Computed values

WNb [Pm-3m], on the lattice of WMo by DFT (PBEsol) → avg. NN distance r_NN 2.721 Å, average Nb-site bond length (8 nearest neighbors) 2.721 Å
LiI [#186], under +1.5% shear between [11-20] and [0001] by DFT (r2SCAN) (remark: doubtful) → avg. NN distance r_NN 2.762 Å, distance from iodine to the closest atom in its first coordination shell 2.762 Å
B2 ZrRu, +3% biaxial (001) strain at constant perpendicular cell length by DFT (PBEsol) → avg. NN distance r_NN 2.855 Å, distance from zirconium to the closest atom in its first coordination shell 2.855 Å, distance from Zr to its farthest first-shell neighbor 2.855 Å
TiAgPt2 [#187], lattice fixed to that of TiAgAl2 by DFT (PBEsol) → avg. NN distance r_NN 2.711 Å, average Pt-site bond length (12 nearest neighbors) 2.835 Å
InRh [Pm-3m], on the lattice of YRh by DFT (PBEsol) → avg. NN distance r_NN 2.930 Å, average In-site bond length (8 nearest neighbors) 2.930 Å
HfZn3 [I4/mmm], on the lattice of HfAl3 by DFT (PBEsol) → avg. NN distance r_NN 2.766 Å, average Zn-site bond length (12 nearest neighbors) 2.889 Å
gamma-MoC [P-6m2], +1.5% uniaxial strain along [11-20], other dimensions held by DFT (PBEsol) → avg. NN distance r_NN 2.185 Å, distance from carbon to the closest atom in its first coordination shell 2.185 Å, distance from C to its farthest first-shell neighbor 2.193 Å
SrSn2Sb2 [#164], lattice fixed to that of SrZn2Sb2 by DFT (PBEsol) → avg. NN distance r_NN 2.913 Å, average Sn-site bond length (4 nearest neighbors) 2.982 Å
B2PSb [#160], +3% biaxial (0001) strain at constant perpendicular cell length by DFT (PBEsol) → avg. NN distance r_NN 2.060 Å, distance from phosphorus to the closest atom in its first coordination shell 1.943 Å, distance from P to its farthest first-shell neighbor 2.139 Å
HfB2 [#191], lattice fixed to that of TiB2 by DFT (PBEsol) → avg. NN distance r_NN 1.949 Å, average Hf-site bond length (12 nearest neighbors) 2.361 Å
ordered GaP0.5As0.5 [#115], lattice fixed to that of In2PAs by DFT (PBEsol) → avg. NN distance r_NN 2.575 Å, average Ga-site bond length (4 nearest neighbors) 2.589 Å
Nb3Ga [#223], lattice fixed to that of Mo3Ga by DFT (r2SCAN) → avg. NN distance r_NN 2.543 Å, average Nb-site bond length (14 nearest neighbors) 2.870 Å
Ga2Cu [P-3m1], on the lattice of Al2Cu by DFT (r2SCAN) → avg. NN distance r_NN 2.558 Å, average Ga-site bond length (12 nearest neighbors) 2.745 Å
NbRuNiSi2 [#119], lattice fixed to that of ZrRuNiSi2 by DFT (PBEsol) → avg. NN distance r_NN 2.435 Å, average Nb-site bond length (16 nearest neighbors) 3.023 Å
ScNiSb [#216], lattice fixed to that of LuNiSb by DFT (PBEsol) → avg. NN distance r_NN 2.678 Å, average Sc-site bond length (4 nearest neighbors) 2.678 Å
ordered Ga0.5Al0.5P [#160], lattice fixed to that of InAlP2 by DFT (PBEsol) → avg. NN distance r_NN 2.454 Å, average Ga-site bond length (4 nearest neighbors) 2.456 Å
YN [Fm-3m], on the lattice of ScN by DFT (PBEsol) → avg. NN distance r_NN 2.236 Å, average Y-site bond length (6 nearest neighbors) 2.236 Å
HfSiC2 [#156], uniaxially strained by +3% along [1-100], zero transverse strain by DFT (PBEsol) → avg. NN distance r_NN 1.959 Å, distance from carbon to the closest atom in its first coordination shell 1.863 Å, distance from C to its farthest first-shell neighbor 2.243 Å
fluorite CaF2, lattice fixed to that of CdF2 by DFT (PBEsol) → avg. NN distance r_NN 2.328 Å, average Ca-site bond length (8 nearest neighbors) 2.328 Å
rock-salt CaO [#225], uniaxially strained by +1.6% along [111], zero transverse strain by DFT (PBEsol) → avg. NN distance r_NN 2.401 Å, distance from calcium to the closest atom in its first coordination shell 2.401 Å, distance from Ca to its farthest first-shell neighbor 2.401 Å
Zr2CB [P-3m1], on the lattice of Zr2CN by DFT (PBEsol) → avg. NN distance r_NN 2.289 Å, average B-site bond length (6 nearest neighbors) 2.350 Å
CaCN2 [#166], uniaxially strained by +4.5% along [0001], zero transverse strain by DFT (PBEsol) → avg. NN distance r_NN 1.554 Å, distance from calcium to the closest atom in its first coordination shell 2.495 Å, distance from Ca to its farthest first-shell neighbor 2.495 Å
Al2GaN3 [#139], lattice fixed to that of Sc2GaN3 by DFT (r2SCAN) → avg. NN distance r_NN 2.148 Å, average Al-site bond length (6 nearest neighbors) 2.208 Å
zinc-blende ZnSe [#216], uniaxially strained by +2% along [111], zero transverse strain by DFT (PBEsol) → avg. NN distance r_NN 2.451 Å, distance from selenium to the closest atom in its first coordination shell 2.451 Å, distance from Se to its farthest first-shell neighbor 2.465 Å
IrO2 [P42/mnm], -2.25% biaxial strain in the (100) plane, other dimensions held by DFT (PBEsol) → avg. NN distance r_NN 1.923 Å, distance from iridium to the closest atom in its first coordination shell 1.923 Å, distance from Ir to its farthest first-shell neighbor 1.956 Å
AuCu3-type ScGa3, lattice fixed to that of ScAl3 by DFT (PBEsol) → avg. NN distance r_NN 2.880 Å, average Ga-site bond length (12 nearest neighbors) 2.880 Å
Ge3Si [P-4m2], +3% biaxial strain in the (001) plane, other dimensions held by DFT (r2SCAN) → avg. NN distance r_NN 2.469 Å, distance from germanium to the closest atom in its first coordination shell 2.459 Å, distance from Ge to its farthest first-shell neighbor 2.497 Å
LaRu2Si2 [#139], lattice fixed to that of LaNi2Si2 by DFT (PBEsol) → avg. NN distance r_NN 2.493 Å, average Ru-site bond length (4 nearest neighbors) 2.330 Å
SnZrSe4 [I-4], on the lattice of SnGeSe4 by DFT (PBEsol) → avg. NN distance r_NN 2.537 Å, average Zr-site bond length (4 nearest neighbors) 2.534 Å
TiTaN [P3m1], on the lattice of TiWN by DFT (PBEsol) → avg. NN distance r_NN 2.075 Å, average Ta-site bond length (3 nearest neighbors) 2.129 Å
TiMoN [#156], lattice fixed to that of TiMoC by DFT (PBEsol) → avg. NN distance r_NN 2.079 Å, average N-site bond length (6 nearest neighbors) 2.087 Å
D022 TaAl3, -3.6% biaxial (110) strain at constant perpendicular cell length by DFT (PBEsol) → avg. NN distance r_NN 2.610 Å, distance from tantalum to the closest atom in its first coordination shell 2.610 Å, distance from Ta to its farthest first-shell neighbor 2.781 Å